DFT results

MnFeAl2Rh4O12 (space group P-6m2) by r2SCAN+U => V/N 10 Å3/atom